{"compound": "Pt2InSb (platinum indium antimonide)", "space_group": "P-6m2, no. 187", "method": "r2SCAN meta-GGA", "elastic constant C11 [GPa]": 181, "elastic constant C12 [GPa]": 131, "elastic constant C13 [GPa]": 89.4, "elastic constant C33 [GPa]": 299, "elastic constant C44 [GPa]": 59.3}
{"compound": "Pd7Cu2 intermetallic", "space_group": "C2/m, no. 12", "method": "r2SCAN meta-GGA", "elastic constant C44 [GPa]": 84.3, "elastic constant C55 [GPa]": 78.3, "elastic constant C66 [GPa]": 84.0, "elastic constant C15 [GPa]": -1.4, "elastic constant C25 [GPa]": 3.6, "elastic constant C35 [GPa]": 0.6}